Computed values

Calculations on SrRu2As2 (space group I4/mmm) with GGA-PBE (remark: metallic, and in good metals electrons carry most of the heat) yield an electronic contribution to the thermal conductivity (WF law, PBEsol, 300 K) of 20.00 W/mK, a Debye sound velocity of 2.52 km s⁻¹, a max. P-wave velocity VP over all directions of 5.40 km s⁻¹, a lowest elastic wave velocity along any direction of 1.95 km s⁻¹, a polycrystalline acoustic impedance of 30.9 MRayl and a κ_min (Cahill, 300 K) of 0.64 W/mK.